Calculated properties

We ran HSE06+D3(BJ) on RuO4 (ruthenium tetraoxide) (space group C2/c) and found that its computed band gap is 3.50 eV.
When BaInAlF6 (space group P312) is calculated with DD-r2SCANH, the computed band gap is 6.77 eV.
When In4AlN2As3 (space group Cm) is calculated with r2SCAN, the computed band gap is 0.00 eV.
We ran LDA on Cu4S3Se (space group P-4m2) and found that its computed band gap is 0.00 eV.
We ran LDA on fcc argon (+1.6% biaxial strain in the (111) plane) and found that its computed band gap is 8.31 eV. When unstrained Ar (fcc, Fm-3m) is measured, the band gap is 14.19 eV.
When In4Pd6SnPb (space group C2/m) (+0.5% biaxial strain in the (100) plane) is calculated with HSE06, the computed band gap is 0.00 eV.
When MnFe5GeGa (space group Amm2) (+1.5% uniaxial strain along [010]) is calculated with rMS-RPBEl, the computed band gap is 0.00 eV.
We ran HSE06 on Ba2CN2H2 (space group P-3m1) (remark: doubtful: two programs disagree under PBEsol) and found that its computed band gap is 3.99 eV.